Computed values

Formula & Space group & Method & Result \\
\hline
Ge4SiS6 & Cc & HSE & calculated E$_g$ (direct) 2.32 eV; calculated band gap in the presence of spin-orbit coupling 2.16 eV \\
PdTeO$_3$ & P2$_1$/m, No. 11 & r2SCAN+rVV10 & calculated E$_g$ (direct) 1.11 eV; calculated band gap in the presence of spin-orbit coupling 0.74 eV \\
CdTh$_2$N$_2$Se$_2$ & P4$_2$/nmc, No. 137 & HSE & calculated E$_g$ (direct) 2.41 eV; calculated band gap in the presence of spin-orbit coupling 2.25 eV; calculated direct band gap with SOC 2.25 eV \\
Ti2Se3 & C2/c & HSE & calculated E$_g$ (direct) 1.17 eV \\
Zn$_2$PAt & I$\bar{4}$2d, No. 122 & HSE & calculated E$_g$ (direct) 2.18 eV; calculated band gap in the presence of spin-orbit coupling 1.70 eV; calculated direct band gap with SOC 1.70 eV \\
HgAsP & P1, No. 1 & HSE & calculated E$_g$ (direct) 0.64 eV; calculated band gap in the presence of spin-orbit coupling 0.39 eV; calculated direct band gap with SOC 0.53 eV \\
Y2SiI2 & R-3m & HSE & calculated E$_g$ (direct) 0.90 eV; calculated band gap in the presence of spin-orbit coupling 0.37 eV; calculated direct band gap with SOC 0.90 eV \\
spinel LiInCr$_4$O$_8$ & - & HSE & calculated E$_g$ (direct) 4.11 eV \\
Yb$_2$Ti$_2$O$_5$Se$_2$ & C2/m, No. 12 & HSE & calculated E$_g$ (direct) 0.87 eV \\
SrSnO$_2$ & Pmmn, No. 59 & GW (G₀W₀@r2SCAN) & calculated E$_g$ (direct) 2.46 eV; VBM quasiparticle weight Z 0.73; quasiparticle weight at the conduction band minimum 0.75; calculated band gap in the presence of spin-orbit coupling 2.39 eV; calculated direct band gap with SOC 2.46 eV \\
Sr$_2$ScAlTe$_5$ & Cmc2$_1$, No. 36 & HSE & calculated E$_g$ (direct) 1.78 eV; calculated band gap in the presence of spin-orbit coupling 1.42 eV; calculated direct band gap with SOC 1.54 eV \\
Zr$_2$RuPdSb$_2$ & I$\bar{4}$2d, No. 122 & HSE & calculated E$_g$ (direct) 1.47 eV; calculated band gap in the presence of spin-orbit coupling 1.14 eV; calculated direct band gap with SOC 1.42 eV \\